crystal & system & theory & remark & Δc/c upon cell relaxation [%] & in-plane lattice strain (⊥ c) on relaxing the cell [%] & relative change in lattice parameter per unit dopant concentration [Å³] & calculated band gap change due to dopant-induced lattice strain alone [eV] \\
\hline
2H-MoSe2 (P63/mmc) with a substitutional Os_Mo density of 6.7×10²⁰ cm⁻³ (4.17% of the Mo sublattice) & bulk layered crystal, periodic array of neutral dopants, at the undoped r2SCAN+rVV10 lattice, site symmetry mm2 & r2SCAN+rVV10 & not checked against measurements; another form is close in energy, and other methods may prefer it & -0.080 & 0.083 & 0.43 & -0.005 \\